DFT results

β-Si3N4, C–C defect pair (CN–CN), charge -1, spin 1/2, on the N site with 3 Si at a mean 1.73 Å and the N site with 3 Si at a mean 1.73 Å, about C3h symmetry, nucleus: N with 3 Si at 1.73 to 1.76 Å, 2.94 Å from the atom with the most spin, mean of 6 alike
functional: r2SCAN on HSE06 geometries
remark: this charge is never the stable one
¹⁴N NQCC: -2.22 MHz
site spin magnetisation (Voronoi-cell integration): 0.007 electrons